sodium titanium disulfide (NaTiS2), slab model of the (11-20) surface, about 10 Å thick
functional: HSE06
computed band gap Eg: 0.00 eV

Ca2Zn2SiGe [P-6m2], V_Zn⁰ center (next to 3 Si), 24-atom cell
functional: HSE06
density of states within about 0.4 eV of the Fermi energy: 0.183 states/eV per atom

SrIrZnSn [R3m]
functional: r2SCAN
density of states within about 0.4 eV of the Fermi energy: 0.408 states/eV per atom

MgVO3 [Cmcm], (110) surface, 4.7 Å film
functional: PBEsol
surface energy per unit area: 1.19 J/m2

MgSc2Zn [P4mm], (110) surface, 4.4 Å film
functional: HSE06
density of states within about 0.2 eV of the Fermi energy: 0.706 states/eV per atom

Hf2Nb4CN5 [P3m1], V_Nb⁰ center (site 1 of 4), 48-atom cell, from the pure elements
functional: HSE06
remark: doubtful: it includes the strain energy of another functional's geometry
defect formation energy: 4.74 eV

HfMoFe4 [F-43m], Mo_Hf⁰ center, 24-atom cell, from the pure elements
functional: HSE06
remark: doubtful: it includes the strain energy of another functional's geometry
defect formation energy: 0.22 eV

CsPSSe2 [Immm]
functional: SCAN+rVV10
hole eff. mass (directional harmonic avg.): 1.102 mₑ

distrontium cuprate (Sr2CuO3) [Immm], Ta_Cu center, 1 in 5
functional: r2SCAN
cell parameter a: 3.544 angstrom
unit cell dimension b: 3.964 angstrom
c: 12.76 angstrom
⟨dNN⟩ (dopant site, 4-fold coordination): 1.946 angstrom
relative variation of the volume per atom: 3.264 %

CsCu3S2 [P-3m1], V_Cs⁰ center, 36-atom cell
functional: r2SCAN
average outward displacement of the defect's nearest neighbors: 0.023 angstrom
maximum change in position of a host atom: 0.033 angstrom

TaPt2Se5Te [Cm]
functional: r2SCAN+D3(BJ)
cell volume per atom: 22.5 A^3/atom

FeSi [Pm-3m], As substituting for Si, 1 in 16
functional: r2SCAN+SOC
density of states within about 0.4 eV of the Fermi energy: 0.594 states/eV per atom